Calculated properties

Task: estimate the HSE06 hybrid DFT result for a hydrogen atom occupying an oxygen lattice site in cubic La2O3 (#206) (remark: this charge state isn't settled).
Answer: shortest H–La separation, defect charge +1 2.53 Å, distance of the H atom from the lattice site, charge +1 0.05 Å, shortest H–La separation, defect charge 0 2.43 Å, distance of the H atom from the lattice site, charge 0 0.14 Å, shortest H–La separation, defect charge -1 2.44 Å and distance of the H atom from the lattice site, charge -1 0.22 Å